bare Ru(0001) vs. a-SiO₂ (4.1 OH/nm²), initial uptake of (ethylcyclopentadienyl)(pyrrolyl)ruthenium after the inhibitor aniline (100 Pa; a layer with a one-molecule gap in each cell wherever it stays), precursor at 10 Pa by transition-state theory on rev-vdW-DF2//r²SCAN+rVV10 (no better than guessing on published processes) (remark: this method missed its lab check on sticking probabilities; first steps on ideal surfaces, not a film's selectivity; one patch of a glass that a learned potential made; the slab has a lower form; this approach missed its lab check on selectivity; uptake on Ru(0001) may be too high; uptake on SiO2 is rough) => log10 of the ratio of the uptake rate on Ru(0001) to that on SiO₂ at 250 °C 5.6, log10 of the ratio of the uptake rate on Ru(0001) to that on SiO₂ at 350 °C 4.8